Computed values

Sr6SeTe5 (No. 12), (010) facet, film thickness 13.9 Å / DFT-HSE06 / surface energy 0.58 J/m2
Sc4Pd2NiZn (No. 166), (11-20) facet, film thickness 11.5 Å / DFT-r2SCAN / surface energy 1.31 J/m2
La2Pd2Cu (No. 71), (100) facet, film thickness 4.5 Å / HISS+SOC (remark: doubtful: it includes the strain energy of another functional's geometry) / surface energy 0.97 J/m2
Zr4SiC2P (No. 187), (11-20) facet, film thickness 5.0 Å / DFT-PBEsol / surface energy 2.29 J/m2